First-principles data

compound	symmetry	functional	softest optical mode frequency at q = 0 (negative if unstable) [cm^-1]
monoclinic La₄N₂Te₃	C2/c	PET-OMAD-S (machine-learned potential)	45.80